DFT results

| Crystal | System | Theory | Remark | Thermodynamic threshold energy at 0 K [eV] |
|---|---|---|---|---|
| the gas-phase dissociative electron attachment e⁻ + C3H6 → CH3CCH2 + H⁻ | parent molecule: propene | ωB97M-V//ωB97X-D3(BJ) | not checked against measurements | 3.80 |
| gas-phase dissociative ionization e⁻ + ScHEt2 → ScEt2 + H⁺ + 2 e⁻ | - | B2GP-PLYP-D3(BJ)//ωB97X-D3(BJ) | not checked against measurements | 16.77 |
| Cl-loss channel forming TeO2Cl⁻ in DEA to gaseous TeO2Cl2 | - | ωB97M-V//ωB97X-D3(BJ) | not checked against measurements | -2.26 |
| gas-phase dissociative electron attachment e⁻ + BH(NEt2) → BH + NEt2⁻ | - | ωB97M-V//ωB97X-D3(BJ) | not checked against measurements | 3.85 |
| the gas-phase dissociative electron attachment e⁻ + Hf(SiMe3)(OMe)3 → Hf(SiMe3)(OMe)2 + OCH3⁻ | - | r2SCAN-D4//ωB97X-D3(BJ) | not checked against measurements | 3.90 |
| gas-phase dissociative electron attachment e⁻ + SiMe(SH) → Si(SH) + CH3⁻ | - | r2SCAN-D4//ωB97X-D3(BJ) | not checked against measurements | 2.95 |
| ionizing collision of an electron with a free RuClBr molecule producing RuCl + Br⁺ + 2e | - | PBE0-D3(BJ)//ωB97X-D3(BJ) | not checked against measurements; includes a large, rough spin-orbit shift | 15.21 |
| the gas-phase dissociative electron attachment e⁻ + GaH3(SMe2) → GaH3⁻ + Me2S | - | B2GP-PLYP-D3(BJ)//ωB97X-D3(BJ) | not checked against measurements | 0.55 |